DFT results

We ran rev-vdW-DF2 on Cu(iPr-amd) adsorbed on Al/Cu-terminated θ-CuAl2(101) (iPr-amd: N,N'-diisopropylacetamidinate) (remark: this method missed its lab check on binding energies) and found that its harmonic ΔG_ads at 200 °C, 10 Pa is -2.83 eV, its harmonic ΔG_ads at 300 °C, 10 Pa is -2.50 eV and its harmonic ΔG_ads at 400 °C, 10 Pa is -2.18 eV.

We ran optB88-vdW//rev-vdW-DF2 on Al(CH3CH(CH2)CH3)2(Me-amd) adsorbed on Al-terminated NiAl(100) (Me-amd: N,N'-dimethylacetamidinate) (remark: the same calculation in rev-vdW-DF2 missed its lab check on binding energies; some starts fell apart, so it may be short-lived) and found that its harmonic ΔG_ads at 200 °C, 10 Pa is -1.46 eV, its harmonic ΔG_ads at 300 °C, 10 Pa is -1.09 eV and its harmonic ΔG_ads at 400 °C, 10 Pa is -0.72 eV.

We ran rev-vdW-DF2 on MeCpH adsorbed on Si-terminated ZrSi2(021) (axes c < a < b) (MeCpH: 1-methylcyclopentadiene) (remark: this method missed its lab check on binding energies) and found that its harmonic ΔG_ads at 200 °C, 10 Pa is -0.06 eV, its harmonic ΔG_ads at 300 °C, 10 Pa is 0.24 eV and its harmonic ΔG_ads at 400 °C, 10 Pa is 0.53 eV.

We ran rev-vdW-DF2 on Rh(acac)3 on Rh(100) (acac: acetylacetonate) (remark: this method missed its lab check on binding energies) and found that its harmonic ΔG_ads at 200 °C, 10 Pa is -1.20 eV, its harmonic ΔG_ads at 300 °C, 10 Pa is -0.83 eV and its harmonic ΔG_ads at 400 °C, 10 Pa is -0.47 eV.

When AlCl3 on aluminum-terminated D0₂₃-structured ZrAl3(110) is calculated with optB88-vdW//rev-vdW-DF2 (remark: the same calculation in rev-vdW-DF2 missed its lab check on binding energies), the harmonic ΔG_ads at 200 °C, 10 Pa is -0.94 eV, the harmonic ΔG_ads at 300 °C, 10 Pa is -0.69 eV and the harmonic ΔG_ads at 400 °C, 10 Pa is -0.45 eV.

We ran optB88-vdW//rev-vdW-DF2 on HCN(ads) on RuAl(110) with Al/Ru termination (remark: the same calculation in rev-vdW-DF2 missed its lab check on binding energies) and found that its harmonic ΔG_ads at 200 °C, 10 Pa is -0.89 eV, its harmonic ΔG_ads at 300 °C, 10 Pa is -0.63 eV and its harmonic ΔG_ads at 400 °C, 10 Pa is -0.38 eV.

We ran r2SCAN+rVV10//rev-vdW-DF2 on Hf(CH3O)(MeCp)2(CH3) adsorbed on Si-terminated HfSi(210) (axes b < c < a) (remark: the same calculation in rev-vdW-DF2 missed its lab check on binding energies) and found that its harmonic ΔG_ads at 200 °C, 10 Pa is -0.33 eV, its harmonic ΔG_ads at 300 °C, 10 Pa is 0.02 eV and its harmonic ΔG_ads at 400 °C, 10 Pa is 0.37 eV.

When Al(hfac)(CH3)2 adsorbed on Al/Cu-terminated η2-CuAl(001) (axes b < c < a) (hfac: hexafluoroacetylacetonate) is calculated with optB88-vdW//rev-vdW-DF2 (remark: the same calculation in rev-vdW-DF2 missed its lab check on binding energies), the harmonic ΔG_ads at 200 °C, 10 Pa is -1.48 eV, the harmonic ΔG_ads at 300 °C, 10 Pa is -1.15 eV and the harmonic ΔG_ads at 400 °C, 10 Pa is -0.82 eV.